LC-ωPBE gives a neutral Fe antisite on the Mg site in orthorhombic AlFeMgO₄ [Imma, orthorhombic] (28-atom cell) a theoretical HOMO-LUMO gap of 6.712 eV, a net magnetic moment of the simulation cell (spin only) of 4 μB and a maximum atom-resolved spin moment of 4.199 μB.

PBEsol gives the tetragonal MoKPO₅Cl(100) surface [P4/nmm, tetragonal] (6.4 Å film) a net magnetic moment μ of 0.11 μB/atom.

MACE-MPA-0 (machine-learned potential) gives Pt substituting for Ru in La3Ru [Pnma] (1 in 8) a ΔE_sub of -1.66 eV.

PBEsol predicts that monoclinic WMg₂TeO₈ [P2, monoclinic] has a theoretical energy gap of 2.55 eV.